Computed values

With PBEsol, we obtain for the (010) surface of Zr2TiIr2In3 (Amm2) (6.4 Å film) a workfunction of 4.15 eV.
Calculations on the TiNb2Zn6 (10-10) surface (P6/mmm) (d_slab = 6.3 Å) with PBEsol yield a workfunction of 4.94 eV.
Calculations on the TiNbMo5 (100) surface (Fmm2) (d_slab = 7.9 Å) with HISS yield a workfunction of 3.66 eV.
Calculations on the body-centered cubic Ta (311) surface (d_slab = 4.5 Å) with r²SCAN yield a workfunction of 3.85 eV. Experiment gives Ta (A2, Im-3m) a work function of 4.1 eV.